DFT results

Compound & Case & Functional & Total outer-water charge (IAO) [e] \\
\hline
[Ta(O$_2$)$_2$(OH)$_2$(H$_2$O)]− in water & pentagonal bipyramidal, singlet, ligand bound by 4 O; ligand, in any protonation state: peroxide & ωB97M-V/SMD//B3LYP-D4 with 12 explicit outer waters & -0.16 \\